DFT results

When RuC2 (Pmmn) is calculated with PBEsol+DMFT, the largest lasting moment of a d shell in the paramagnet is 0.237 μB, the largest instantaneous moment of a d shell is 1.602 μB and the mass enhancement of the quasiparticles is 1.280. We ran PET-OMat-S (machine-learned potential) on Ba4 Ge1 P1 (P4/mmm) and found that its formation energy is -0.63 eV/atom. We ran DFT (r2SCAN) on Cd1 Hg1 Te2 (P3m1) (2 + 2 superlattice) and found that its density is 6.654 g/cm³, its mean distance to the nearest neighbour is 2.843 Å, its lattice constant a is 4.639 Å, its lattice constant c is 15.22 Å, its mean distance from Cd to its 4 nearest neighbours is 2.843 Å and its mean distance from Hg to its 4 nearest neighbours is 2.847 Å. We ran DFT (r2SCAN) on Nb3 Si1 (Pmmn) and found that its formation energy is -0.24 eV/atom. We ran EAM (force field) on Co1 Fe1 Ta2 Zr2 (P42_12) (1 + 1 superlattice) and found that its shear modulus (Hill average) is 53.19 GPa, its Young's modulus (Hill average) is 143.1 GPa, its Poisson's ratio (Hill average) is 0.345, its longitudinal speed of sound in a polycrystal is 4.556 km/s, its transverse speed of sound in a polycrystal is 2.216 km/s and its elastic Debye temperature is 289.2 K. We ran PET-MAD-S 1.6 (machine-learned potential) on Zr2WGe2 (P4/mbm) and found that its volume is 17.7 Å³/atom. We ran DFT (r2SCAN) on LuScNi2Al4 (C2/m) (2 + 2 superlattice) and found that its density is 5.678 g/cm³, its mean distance to the nearest neighbour is 2.486 Å, its lattice constant a is 9.650 Å, its lattice constant b is 4.018 Å, its lattice constant c is 13.43 Å and its β of the conventional cell is 90.02 °. When Zn4S2SeTe (I-4) is calculated with SevenNet-0 (machine-learned potential), the formation energy is -0.67 eV/atom. We ran SOGGA on Ni4 Si1 (Cmmm) and found that its density of states within about 0.4 eV of the Fermi level is 1.091 states/eV per atom. When Al1 Sc1 Te2 (P-6m2) (2 + 2 superlattice) is calculated with DFT (LDA), the volume is 24.8 Å³/atom. We ran HISS on As4 Ba1 In4 Sr3 (I4mm) and found that its density of states within about 0.4 eV of the Fermi level is 0.191 states/eV per atom. When C3 S1 Zr4 (Cmmm) is calculated with DFT (PBEsol), the formation energy is -1.10 eV/atom. When a sheet of CaMgSbI (two layers, parallel, I over Sb) is calculated with DFT (LDA), the electron affinity is 3.96 eV. We ran DFT (PBEsol) on Au1 Cs1 S1 Se1 (Pmc2_1) (2 + 2 superlattice) and found that its hole mass (harmonic mean over directions) is 1.198 m_e. When Co2 Fe1 Ga2 Ir2 Zn1 (P4mm) (1 + 1 superlattice) is calculated with hybrid DFT (HSE06), the density of states within about 0.4 eV of the Fermi level is 0.304 states/eV per atom, the spin polarisation near the Fermi level is -21.83 % and the largest spin moment on one atom is 3.381 μB. We ran LDA+U+SOC on PrSCl (P4/nmm) and found that its net magnetic moment is 0.63 μB/atom.